- In6AlGa3P10 (space group Pm): SevenNet-l3i5 (machine-learned potential) formation energy -0.30 eV per atom
- Mg4ScRh5 (space group P4/mmm, tetragonal): r²SCAN lattice constant a 3.129 Å, lattice constant c 15.43 Å
- ordered Hg0.5Zn0.5S (space group Pmn2_1, orthorhombic): DFT-LDA reciprocal of the direction-averaged inverse hole effective mass 0.138 m0
- Ca2CdSb2(100) surface (space group Cmc2_1, orthorhombic), 9.2 Å thin film: r²SCAN calculated bandgap energy 1.02 eV
- TiPdSi(110) surface (space group Pnma, orthorhombic), 4.8 Å thin film: HSE electron work function 4.39 eV
- CaIrO3 (space group Cmcm, orthorhombic), Se-for-O substitution (Se_O) (4-fold site), substituted fraction x = 1/18: r²SCAN substitutional energy 4.74 eV
- Cs2TeOF4 (space group Cmcm, orthorhombic), neutral Cs vacancy (V_Cs) (5-fold site), 32-atom supercell: HSE calculated largest gap near EF 6.079 eV, calculated energy separation between the highest filled and lowest empty states 0.018 eV, total spin moment ms of the cell 1 μB, maximum site-projected spin moment 0.078 μB
- At2Br (space group C2), sheet, 2 layers: DFT-LDA average electron effective mass 0.55 m0
- InAl5P2Sb4 (space group Cm), Ga substituting for Al (site 2 of 5), 10% Ga: HSE calculated largest gap near EF 0.736 eV, calculated energy separation between the highest filled and lowest empty states 0.736 eV
- Cs2PbCl2IBr (space group Fmm2, orthorhombic): HSE calculated bandgap energy 3.31 eV
- HgBiAs (space group P3m1, trigonal): GGA-PBEsol elastic constant C13 28.75 GPa, elastic constant C33 44.32 GPa, elastic constant C44 17.39 GPa, Voigt-Reuss-Hill Poisson ratio ν_VRH 0.311, longitudinal sound velocity vl (polycrystalline) 2.410 km/s, polycrystalline shear wave velocity 1.263 km/s
- LiCN4H2O (space group P-1), sheet, 2 layers: r²SCAN+D3(BJ) (remark: doubtful) reciprocal of the direction-averaged inverse hole effective mass 7.847 m0